First-principles data

According to r²SCAN molecular dynamics, one impact of a neutral 50 eV Ar atom on HfO2(-111) (monoclinic, fluorinated, 18.3 F/nm²) (incident along the normal, aimed at a point 0.1 Å from the middle of the widest gap between the top atoms, on a line that passes 1.73 Å from F 1.0 Å above the top and 1.85 Å from F 0.3 Å above the top, slab at 0 K) (remark: not checked against measurements; one trajectory, not a mean) has an Ar kinetic energy after reflection of 14.20 eV, an E_f/Ei of the scattered Ar of 28.4 %, an Ar reflection angle (from the surface normal) of 21 deg and an angular deflection of the scattered argon from its initial direction of 159 deg.
According to r²SCAN+rVV10, the reaction RuO4 → RuO3* + O* at a full inhibitor layer of CF3COOH (bound by CF3COOH → C2O2F3* + ½ H2; 6.3 per nm²) on clean Ru(0001) (1.57 nm² cell) (remark: the inhibitors move aside, over an unknown barrier) has a shorter reacting Ru-O distance at the transition state of 2.10 Å and a longer of the two reacting Ru-O distances at the TS of 3.03 Å.
According to rev-vdW-DF2, NH3* + O* → NH2* + OH* over Mo(110) at an O precoverage of 8.0 per nm² (1.12 nm² cell) has a N-H separation at the saddle point for the dissociating bond of 1.41 Å, a forming H-O bond distance at the TS of 1.21 Å, a transition-state imaginary-mode wavenumber with immobile slab atoms, sign dropped of 1349 cm-1, a net QTAIM charge on the adsorbate in the transition state of -1.00 e and a zero-point energy correction to the forward activation energy of -0.16 eV.
According to r²SCAN+rVV10, a gain peak (mostly the scissor of PH2 bonded to Si) in the infrared difference spectrum (after less before, reacting groups only, field normal to the surface, 20 cm-1 line width) of the step PH3(g) → PH2* + H* (at the two atoms of one dimer (bare Si and bare Ge)) on bare Si(001)-2×1 (2.4 nm² cell) (remark: the product may have lower forms) has a vibrational frequency in the harmonic approximation of 1072 cm-1.